Calculated properties

## SiHCl$_3$ on Si-terminated CoSi$_2$(111) with a preadsorbed CO density of 3.6 × 10¹⁴ cm⁻², slab area 1.12 × 10⁻¹⁴ cm² per cell
r2SCAN+rVV10//rev-vdW-DF2 results
remark: the same calculation in rev-vdW-DF2 missed its lab check on clean surfaces
E$_{ad}$ (negative = bound): -0.49 eV
weakening of adsorption relative to the clean surface (positive if weaker): -0.09 eV

## Ta(NtBu)(NEt2)3 adsorbed on fluorinated β-Ga2O3(010), with 2.9 terminal F and 8.7 bridging F per nm², coverage 0.49 × 10¹⁴ cm⁻², molecular state
RPBE-D3//r2SCAN+rVV10 results
remark: not checked against measurements; the surface is metastable, as it has a lower form
energy of adsorption, negative when adsorption is favorable: -2.30 eV

## atomically adsorbed chlorine on Br-covered Mo$_3$Si(110) (Si-terminated, initial Br coverage 7.4 per nm²), slab area 1.35 × 10⁻¹⁴ cm² per cell
optB88-vdW//rev-vdW-DF2 results
remark: the same calculation in rev-vdW-DF2 missed its lab check on clean surfaces
E$_{ad}$ (negative = bound): -2.37 eV
weakening of adsorption relative to the clean surface (positive if weaker): 0.94 eV

## NbCl$_5$ on Si-terminated NbSi$_2$(10-12) with a preadsorbed CH$_3$ density of 6.5 × 10¹⁴ cm⁻², slab area 1.53 × 10⁻¹⁴ cm² per cell
rev-vdW-DF2 results
remark: this method missed its lab check on clean surfaces; the surface itself rearranges; includes a transfer of charge that depends on the cell, and is probably overstated; may include a further rebuilding of the surface
E$_{ad}$ (negative = bound): -0.95 eV

## SiHMe3 adsorbed on bare monoclinic HfO2(001), coverage 0.95 × 10¹⁴ cm⁻², molecular state
RPBE-D3//r2SCAN+rVV10 results
remark: not checked against measurements; the surface is metastable, as it has a lower form; at best metastable, as a reacted form is lower in r2SCAN+rVV10
energy of adsorption, negative when adsorption is favorable: -0.81 eV

## PH$_3$ on alpha-cristobalite SiO$_2$(101) bearing 4.9 surface Cl per nm², coverage 0.61 × 10¹⁴ cm⁻², molecular state
ωB97M-V//r2SCAN+rVV10 results
remark: not checked against measurements
energy of adsorption, negative when adsorption is favorable: -0.26 eV

## Zn(C$_2$H$_5$)$_2$ on rhodium(111) with a Me-amd precoverage of 2.5 per nm², 1.57 nm² cell, Me-amd: N,N'-dimethylacetamidinate
RPBE//rev-vdW-DF2 results
remark: the same calculation in rev-vdW-DF2 missed its lab check on clean surfaces; it may split as it lands
E$_{ad}$ (negative = bound): 1.47 eV

## AlEt3 adsorbed on Si(111), with one Cl on each top Si atom, coverage 0.87 × 10¹⁴ cm⁻², molecular state
RPBE-D3//r2SCAN+rVV10 results
remark: not checked against measurements; counts from the monomer, though the vapour can be largely dimers
energy of adsorption, negative when adsorption is favorable: -0.47 eV

## Ir(100) with adsorbed CH$_3$CHCH$_2$
optB88-vdW//rev-vdW-DF2 results
remark: the same calculation in rev-vdW-DF2 missed its lab check
E$_{ad}$ (negative = bound): -1.65 eV
reaction energy of formation from gaseous CH$_4$ and gaseous H$_2$: 1.16 eV

## HNMe2 adsorbed on bare diamond(100), with symmetric dimers (2×1), coverage 0.99 per nm², intact
RPBE-D3//r2SCAN+rVV10 results
remark: the same calculation in r2SCAN+rVV10 missed its lab check; electrons probably enter the slab's conduction band, so it's sensitive to the cell and method
energy of adsorption, negative when adsorption is favorable: -0.78 eV

## CH$_3$ adsorbed on the Al/Ru-terminated RuAl(110) surface
optB88-vdW//rev-vdW-DF2 results
remark: the same calculation in rev-vdW-DF2 missed its lab check
E$_{ad}$ (negative = bound): -2.08 eV
reaction energy of formation from gaseous CH$_4$ and gaseous H$_2$: 0.33 eV

## CH$_3$* on Mo(110) at an EtCp precoverage of 2.3 nm⁻², slab area 1.75 × 10⁻¹⁴ cm² per cell
rev-vdW-DF2 results
remark: this method missed its lab check on clean surfaces
E$_{ad}$ (negative = bound): -2.51 eV

## AlH$_2$(CH$_3$) on Al/Cu-terminated θ-CuAl$_2$(101)
optB88-vdW//rev-vdW-DF2 results
remark: the same calculation in rev-vdW-DF2 missed its lab check
E$_{ad}$ (negative = bound): -1.59 eV
energy of formation from Al(s), CH$_4$(g) and H$_2$(g): -0.18 eV

## CH3 adsorbed on Si-terminated NiSi2(111) precovered with 5.2 CH3 per nm², slab area 1.15 × 10⁻¹⁴ cm² per cell
rev-vdW-DF2 results
remark: this method missed its lab check on clean surfaces
E$_{ad}$ (negative = bound): -2.43 eV
weakening of adsorption relative to the clean surface (positive if weaker): 0.28 eV

## HBr on fluorinated α-Al$_2$O$_3$(0001), terminal F density 5.1 nm⁻², bridging F density 5.1 nm⁻², coverage 0.73 × 10¹⁴ cm⁻², molecular state
r2SCAN+rVV10 in VASP results
remark: not checked against measurements
energy of adsorption, negative when adsorption is favorable: -0.41 eV

## CH$_3$C(O)CHCCH$_2$ on the (001) face of Al/Cu-terminated η2-CuAl in the b < c < a setting
optB88-vdW//rev-vdW-DF2 results
remark: the same calculation in rev-vdW-DF2 missed its lab check
E$_{ad}$ (negative = bound): -3.45 eV
formation energy referenced to gas-phase CH$_4$, H$_2$O and H$_2$: 3.70 eV

## RuCl4 on Ru/Si-terminated CsCl-type RuSi(110) precovered with 4.1 I atoms per square nanometre, simulation cell of 0.97 nm² in the surface plane
r2SCAN+rVV10//rev-vdW-DF2 results
remark: the same calculation in rev-vdW-DF2 missed its lab check on clean surfaces; the layer rearranges into a higher form than its reference, and a lower one may exist; an adsorbed state may be short-lived; may be bound too weakly, as this method favours another spin
E$_{ad}$ (negative = bound): -2.97 eV
weakening of adsorption relative to the clean surface (positive if weaker): 1.64 eV

## CH$_3$ adsorbed on Al/Ni-terminated NiAl(110) precovered with 1.2 iPr-amd per nm², 1.64 nm² cell, iPr-amd: N,N'-diisopropylacetamidinate
r2SCAN+rVV10//rev-vdW-DF2 results
remark: the same calculation in rev-vdW-DF2 missed its lab check on clean surfaces
E$_{ad}$ (negative = bound): -1.56 eV

## C2H6 adsorbed on Ge(100)-(2×1), with one OH and one H on each dimer, and every OH on the same side of the row, coverage 0.78 per nm², intact
RPBE-D3//r2SCAN+rVV10 results
remark: not checked against measurements
energy of adsorption, negative when adsorption is favorable: -0.20 eV

## HCl on Al-terminated Al$_3$Ti(110) with 11.4 Cl atoms per nm² preadsorbed, slab area 1.4 × 10⁻¹⁴ cm² per cell
optB88-vdW//rev-vdW-DF2 results
remark: the same calculation in rev-vdW-DF2 missed its lab check on clean surfaces; the surface itself rearranges; the layer rearranges into a lower form than its reference; an adsorbed state may be short-lived; the layer has a lower arrangement that the search missed; may include a further rebuilding of the surface
E$_{ad}$ (negative = bound): -0.31 eV
weakening of adsorption relative to the clean surface (positive if weaker): -0.04 eV

## EtSH adsorbed on GaN(0001), with three F for every four top Ga atoms, coverage 0.95 × 10¹⁴ cm⁻², molecular state
rev-vdW-DF2//r2SCAN+rVV10 results
remark: not checked against measurements; the slab has an unscreened polarization field; a bond of the surface opens
energy of adsorption, negative when adsorption is favorable: -1.68 eV

## HCOOH* on Ru(10-15) at an EtCp precoverage of 1.8 nm⁻², slab area 1.69 × 10⁻¹⁴ cm² per cell
RPBE//rev-vdW-DF2 results
remark: the same calculation in rev-vdW-DF2 missed its lab check on clean surfaces; an adsorbed state may be short-lived
E$_{ad}$ (negative = bound): -0.35 eV

## HCOOH on hydroxylated rutile SnO$_2$(110) (4.7 terminal OH, 4.7 bridging OH per nm²), coverage 0.78 × 10¹⁴ cm⁻², molecular state
ωB97M-V//r2SCAN+rVV10 results
remark: not checked against measurements; depends on the slab's thickness
energy of adsorption, negative when adsorption is favorable: -0.71 eV

## RhCl3 adsorbed on Si-terminated MnP-type RhSi(011) (axes b < a < c) precovered with 7.6 Cl per nm², 1.58 nm² cell
r2SCAN+rVV10//rev-vdW-DF2 results
remark: the same calculation in rev-vdW-DF2 missed its lab check on clean surfaces; the layer rearranges into a higher form than its reference, and a lower one may exist; an adsorbed state may be short-lived
E$_{ad}$ (negative = bound): -2.75 eV